| compound | space group | system | theory | remark | surface energy [J m⁻²] | observed |
|---|---|---|---|---|---|---|
| SrBi3(1 1 1) surface | Pm-3m | 5.8 Å thick | SevenNet-0 (machine-learned potential) | - | 0.2 | - |
| ZnSnN2 (zinc tin nitride) | R3m | (11-20) face, 10.2 Å thick | MACE-MPA-0 (machine-learned potential) | - | 1.0 | - |
| GaAl2Sb3(0 1 0) surface | Imm2 | 6.6 Å thick | PBE | - | 0.6 | - |
| MgSiO3 (magnesium metasilicate) | Pnma | (0 0 1) face, 4.8 Å thick | rigid-ion Morse (force field) | - | 1.8 | - |
| CoNiB | Ima2 | (010) surface, 5.0 Å film | PET-OMat-S (machine-learned potential) | - | 2.8 | - |
| Ag2Cu2Al(1 1 0) surface | I4mm | 6.3 Å thick | PET-OMAD-S (machine-learned potential) | - | 1.2 | - |
| Ga2AlN3(11-20) surface | P3m1 | 9.5 Å thick | PBE | - | 1.9 | - |
| anatase hafnia(0 0 1) surface | - | 7.8 Å thick | PBEsol | - | 1.4 | - |
| FeCoPd2 | Pmmm | (110) surface, 8.7 Å film | PBE | - | 1.6 | - |
| Ge2SiN4(0 1 0) surface | P2_1/m | 7.6 Å thick | LDA | doubtful: it includes the strain energy of another functional's geometry | 2.5 | - |
| ecandrewsite (zinc metatitanate) | - | (0001) face, 4.6 Å thick | LDA | doubtful: it includes the strain energy of another functional's geometry | 1.0 | - |
| ScInN2 | P4/mmm | (110) surface, 9.2 Å film | r2SCAN+SOC | doubtful: it includes the strain energy of another functional's geometry | 1.1 | - |
| HfCoNiSi2(1 0 0) surface | I-4m2 | 7.5 Å thick | PET-OMat-S (machine-learned potential) | - | 2.2 | - |
| ordered Cd0.75Hg0.25S0.5Se0.5(0 1 0) surface | Cm | 8.6 Å thick | PBE+D3 | doubtful: it includes the strain energy of another functional's geometry | 0.4 | - |
| Be3ZnSTeSe2(0 1 0) surface | Cm | 7.6 Å thick | r2SCAN+D4 | - | 0.7 | - |
| M'-YTaO4 | P2/c | (010) surface, 5.5 Å film | LDA | doubtful: it includes the strain energy of another functional's geometry | 1.0 | - |
| GeP3 (germanium triphosphide) | R-3m | (10-11) face, 5.1 Å thick | PET-MAD-S 1.6 (machine-learned potential) | - | 0.4 | - |
| CoPdGe | P4/nmm | (100) surface, 5.4 Å film | PET-OMat-S (machine-learned potential) | - | 1.5 | - |
| In2CS(11-20) surface | P3m1 | 7.6 Å thick | MACE-MPA-0 (machine-learned potential) | - | 0.5 | - |
| ordered PtGe0.5Si0.5(0 1 0) surface | Pmc2_1 | 18.1 Å thick | rev-vdW-DF2 | - | 1.9 | - |
| Cu3Sn(0001) surface | P6_3/mmc | 8.5 Å thick | vdW-DF-cx | doubtful: it includes the strain energy of another functional's geometry | 1.3 | - |
| α-Ti | P63/mmc | (0001) surface, 4.6 Å film | WC | doubtful: it includes the strain energy of another functional's geometry | 2.0 | Ti (P63/mmc): mean surface energy = 1.7 J/m² |
| Ta3Mo2(0 1 0) surface | Fmmm | 9.2 Å thick | r2SCAN+rVV10 | doubtful: it includes the strain energy of another functional's geometry | 2.9 | - |
| fluorite-type Al2Cu(1 1 0) surface | - | 8.1 Å thick | PBEsol+D3(BJ) | doubtful: it includes the strain energy of another functional's geometry | 1.9 | - |